MACE-MPA-0 (machine-learned potential) gives Ag2P (P6/mmm, hexagonal) (remark: doubtful: the cell is unstable against strain in DFT) a c11 of 112.6 GPa, a c12 of 132.2 GPa, a c13 of 71.49 GPa, a c33 of 212.5 GPa and a c44 of -16.44 GPa.
PBEsol gives Rb2CsScF6 (I4/m, tetragonal) (-2.4% (110) biaxial strain) a cell volume per atom of 19.7 A^3/atom.
MACE-MPA-0 (machine-learned potential) gives double perovskite La2CrFeO6 (R-3, rhombohedral) (remark: not the ground state; without LO-TO splitting) a highest optical phonon frequency at Γ of 561 cm^-1.
PBEsol predicts that KScZr2O6 (Amm2, orthorhombic) has a direction-averaged hole mass mh (harmonic mean) of 1.784 mₑ.